Task: estimate the rev-vdW-DF2 result for Ir6MnTi (No. 187).
Answer: total magnetic moment per atom 0.16 μB per atom

Q: What does BEEF-vdW give for Co4Zr3Ta (No. 47)?
A: The total magnetic moment per atom is 0.11 μB per atom.

Task: estimate the LDA (VWN) result for CrAu4 (I4/m) (spins parallel).
Answer: total magnetic moment per atom 0.71 μB per atom

Q: What does WC give for Pt5Fe3Mn2 (No. 123) (remark: not the ground state)?
A: The total magnetic moment per atom is 1.78 μB per atom.